Computed values

| Formula | Space group | System | Functional | Remark | Result |
|---|---|---|---|---|---|
| Cu₄Ga₃AlSe₈ | P1, #1 | neutral point defect V_{Se} (site 4 of 8), 32-atom supercell, referenced to the pure elements | DFT-LDA | doubtful: it includes the strain energy of another functional's geometry | formation enthalpy 3.1 eV |
| Ca₃Pd₂Ag₇ | C2/m, #12 | neutral point defect V_{Pd}, 36 atoms per supercell | HISS | - | electronic density of states near the Fermi level (within about 0.4 eV) 0.320 states/eV per atom |
| CoPd₃Se₆ | R3̄, #148 | point defect Pt_{Pd} (8-fold site), 1 out of 12 | GGA-PBEsol | - | electronic density of states near the Fermi level (within about 0.4 eV) 0.563 states/eV per atom |
| YIrO₅ | C2/c, #15 | - | MS-B86bl | - | electronic density of states near the Fermi level (within about 0.4 eV) 0.606 states/eV per atom |
| TlHgInCl₆ | P312, #149 | - | DFT-LDA | doubtful: it relaxed to a cell whose proportions differ from the given one's by over 8% | volume 28 Å³ per atom |
| ZrNbSi4 | F222 | - | r²SCAN | - | electronic density of states near the Fermi level (within about 0.4 eV) 0.239 states/eV per atom |
| BaSr₈MgLa₂ | Imm2, #44 | - | GGA-PBEsol | - | formation enthalpy 0.1 eV atom⁻¹ |
| MnB2 | P6/mmm | neutral Mn vacancy, 24-atom cell, Mn-rich | r²SCAN | doubtful: it includes the strain energy of another functional's geometry | formation enthalpy 1.4 eV |